DFT results

[PBEsol ΔSCF on HSE06 geometries] HfO2 on GaN(0001), Ga atom (bonded to 3 N at 1.99 to 2.00 Å; 0.0 Å from the defect's centre; 0.7 Å into the GaN from the interface at the Ga face (0001) of GaN) at a Ga dangling bond (backed by three N) (charge 0; spin moment 1 μB; 0.7 Å into the GaN from the interface at the Ga face (0001) of GaN) in a stack (remark: atoms' shifts narrowly missed their lab check; one small model of the interface): Ga 2p binding-energy shift excluding final-state screening, vs. the same atom with no defect = 0.11 eV, contribution of final-state screening to the gallium 2p XPS shift compared with the same atom without the defect = -0.12 eV